Calculated properties

Within SevenNet-l3i5+D3(BJ) (machine-learned potential), LiNaCl2 in I-42d is found to have a second-order elastic constant C44 of 9.81 GPa, a Voigt-Reuss-Hill Poisson ratio ν_VRH of 0.402, a longitudinal wave speed cL in a polycrystal of 4.038 km/s, a polycrystalline shear wave velocity of 1.637 km/s and a θD^el of 191.8 K.